| crystal | space group | experiment | method | E_f [eV/atom] |
|---|---|---|---|---|
| ZrTiSi2N4O2 | P1 | - | MACE-MPA-0+D3(BJ) (machine-learned potential) | -1.8 |
| CsKPb2Br6 | Amm2 | - | GGA-PBEsol | -1.4 |
| Hf3ZrSn4S16 | P2/m | - | r²SCAN | -1.1 |
| MgAl2O4 spinel | Fd-3m | formation enthalpy -2300.3 kJ/mol, or -3.4059 eV/atom (spinel, 298 K, internally consistent dataset, optimised value) | GGA-PBEsol | -3.0 |